{"compound": "AlH(N(CH₃)₂)2(ads) on CoAl(110) with Al/Co surface termination", "method": "rev-vdW-DF2", "remark": "some starts fell apart, so it may be short-lived", "Al-H bond length within the adsorbate [Å]": 1.90}